Simulation summary

According to r2SCAN meta-GGA, a Ta2S(1 0 0) slab (Pbcm, orthorhombic) (top layer 2 S, then Ta) has a work function of 4.27 eV.
At the r2SCAN meta-GGA level, a titanium monoarsenide(0001) slab (P6_3/mmc, hexagonal) (top layer a half layer of As, then Ti) shows a work function of 5.06 eV.